1. excess oxygen atom in a-TaC, 1.95, 1.96 and 1.99 Å from nearby tantalum atoms, at the highest TS of one cell's lowest-barrier percolating path: DFT (r2SCAN) (remark: a learned potential made the glass) q_Bader(O) -1.24 e, rough estimate of the partial volume of oxygen 11.6 Å³, maximum host-atom displacement d_max (found for carbon) 0.75 Å